Computed values

gas-phase reaction SiH3(StBu) → SiH3 + StBu
functional: a collision-limit estimate on ωB97M-V//PBE0-D3(BJ)
remark: not checked against measurements
log10 of an upper bound on the high-pressure rate constant in s⁻¹ at 200 °C: -21.1
log10 of an upper bound on the high-pressure rate constant in s⁻¹ at 300 °C: -14.3
log10 of an upper bound on the high-pressure rate constant in s⁻¹ at 400 °C: -9.4

gas-phase reaction AlMe2Cl → AlMe2 + Cl
functional: a collision-limit estimate on PBE0-D3(BJ)
remark: not checked against measurements
log10 of an upper bound on the high-pressure rate constant in s⁻¹ at 200 °C: -38.7
log10 of an upper bound on the high-pressure rate constant in s⁻¹ at 300 °C: -29.0
log10 of an upper bound on the high-pressure rate constant in s⁻¹ at 400 °C: -22.3

the gas-phase reaction Si(NMe2)3(NEtMe) → Si(NMe2)3 + NEtMe
functional: a collision-limit estimate on r2SCAN-D4//PBE0-D3(BJ)
remark: not checked against measurements
log10 of an upper bound on the high-pressure rate constant in s⁻¹ at 200 °C: -19.4
log10 of an upper bound on the high-pressure rate constant in s⁻¹ at 300 °C: -12.3
log10 of an upper bound on the high-pressure rate constant in s⁻¹ at 400 °C: -7.4

gas-phase reaction SeCl(NEtMe) → SeCl + NEtMe
functional: a collision-limit estimate on CCSD(T)//PBE0-D3(BJ)
remark: not checked against measurements
log10 of an upper bound on the high-pressure rate constant in s⁻¹ at 200 °C: -7.1
log10 of an upper bound on the high-pressure rate constant in s⁻¹ at 300 °C: -2.6
log10 of an upper bound on the high-pressure rate constant in s⁻¹ at 400 °C: 0.6

the gas-phase reaction AlMe2(CF3) → AlMe2 + CF3
functional: a collision-limit estimate on ωB97M(2)//PBE0-D3(BJ)
remark: not checked against measurements
log10 of an upper bound on the high-pressure rate constant in s⁻¹ at 200 °C: -20.6
log10 of an upper bound on the high-pressure rate constant in s⁻¹ at 300 °C: -13.9
log10 of an upper bound on the high-pressure rate constant in s⁻¹ at 400 °C: -9.2

the gas-phase reaction WF4(OH)2 → WF4(OH) + OH
functional: a collision-limit estimate on ωB97M-V//PBE0-D3(BJ)
remark: not checked against measurements
log10 of an upper bound on the high-pressure rate constant in s⁻¹ at 200 °C: -21.5
log10 of an upper bound on the high-pressure rate constant in s⁻¹ at 300 °C: -14.6
log10 of an upper bound on the high-pressure rate constant in s⁻¹ at 400 °C: -9.8

gas-phase reaction BMe2(NMe2) → BMe2 + NMe2
functional: a collision-limit estimate on r2SCAN-D4//PBE0-D3(BJ)
remark: not checked against measurements
log10 of an upper bound on the high-pressure rate constant in s⁻¹ at 200 °C: -32.3
log10 of an upper bound on the high-pressure rate constant in s⁻¹ at 300 °C: -23.2
log10 of an upper bound on the high-pressure rate constant in s⁻¹ at 400 °C: -16.7

the gas-phase reaction Ga(iPr)3 → Ga(iPr)2 + iPr
functional: a collision-limit estimate on ωB97M(2)//PBE0-D3(BJ)
remark: not checked against measurements
log10 of an upper bound on the high-pressure rate constant in s⁻¹ at 200 °C: -10.0
log10 of an upper bound on the high-pressure rate constant in s⁻¹ at 300 °C: -4.7
log10 of an upper bound on the high-pressure rate constant in s⁻¹ at 400 °C: -0.9

gas-phase reaction Ga(nacnac) → Ga + nacnac, nacnac: N,N'-dimethyl-2,4-pentanediiminato
functional: a collision-limit estimate on r2SCAN-D4//PBE0-D3(BJ)
remark: not checked against measurements
log10 of an upper bound on the high-pressure rate constant in s⁻¹ at 200 °C: -24.6
log10 of an upper bound on the high-pressure rate constant in s⁻¹ at 300 °C: -17.1
log10 of an upper bound on the high-pressure rate constant in s⁻¹ at 400 °C: -11.9

gas-phase reaction Hf(CH2Ph)Cl3 → HfCl3 + CH2Ph
functional: a collision-limit estimate on CCSD(T)//PBE0-D3(BJ)
remark: not checked against measurements
log10 of an upper bound on the high-pressure rate constant in s⁻¹ at 200 °C: -12.4
log10 of an upper bound on the high-pressure rate constant in s⁻¹ at 300 °C: -6.9
log10 of an upper bound on the high-pressure rate constant in s⁻¹ at 400 °C: -3.0

gas-phase reaction Ge(C5Me5)2 → Ge(C5Me5) + C5Me5
functional: a collision-limit estimate on PBE0-D3(BJ)
remark: not checked against measurements
log10 of an upper bound on the high-pressure rate constant in s⁻¹ at 200 °C: -4.7
log10 of an upper bound on the high-pressure rate constant in s⁻¹ at 300 °C: 0.0
log10 of an upper bound on the high-pressure rate constant in s⁻¹ at 400 °C: 3.3

gas-phase reaction ReO3H → ReO3 + H
functional: a collision-limit estimate on ωB97M-V//PBE0-D3(BJ)
remark: not checked against measurements
log10 of an upper bound on the high-pressure rate constant in s⁻¹ at 200 °C: -20.2
log10 of an upper bound on the high-pressure rate constant in s⁻¹ at 300 °C: -13.8
log10 of an upper bound on the high-pressure rate constant in s⁻¹ at 400 °C: -9.2

the gas-phase reaction Fe(tfac)3 → Fe(tfac)2 + tfac, tfac: trifluoroacetylacetonato
functional: a collision-limit estimate on r2SCAN-D4//PBE0-D3(BJ)
remark: not checked against measurements; a ground state's spin is unsure
log10 of an upper bound on the high-pressure rate constant in s⁻¹ at 200 °C: -6.0
log10 of an upper bound on the high-pressure rate constant in s⁻¹ at 300 °C: -1.3
log10 of an upper bound on the high-pressure rate constant in s⁻¹ at 400 °C: 2.0

gas-phase reaction MnCp(CO)2(PH3) → MnCp(CO)(PH3) + CO
functional: a collision-limit estimate on ωB97M(2)//PBE0-D3(BJ)
remark: not checked against measurements; far from the other functionals
log10 of an upper bound on the high-pressure rate constant in s⁻¹ at 200 °C: -14.9
log10 of an upper bound on the high-pressure rate constant in s⁻¹ at 300 °C: -9.0
log10 of an upper bound on the high-pressure rate constant in s⁻¹ at 400 °C: -4.9

gas-phase reaction BMe2(OSiH3) → BMe(OSiH3) + Me
functional: a collision-limit estimate on CCSD(T)//PBE0-D3(BJ)
remark: not checked against measurements
log10 of an upper bound on the high-pressure rate constant in s⁻¹ at 200 °C: -28.3
log10 of an upper bound on the high-pressure rate constant in s⁻¹ at 300 °C: -20.1
log10 of an upper bound on the high-pressure rate constant in s⁻¹ at 400 °C: -14.4

gas-phase reaction ZrCl3(NMe2) → ZrCl2(NMe2) + Cl
functional: a collision-limit estimate on ωB97M(2)//PBE0-D3(BJ)
remark: not checked against measurements
log10 of an upper bound on the high-pressure rate constant in s⁻¹ at 200 °C: -36.9
log10 of an upper bound on the high-pressure rate constant in s⁻¹ at 300 °C: -27.6
log10 of an upper bound on the high-pressure rate constant in s⁻¹ at 400 °C: -21.0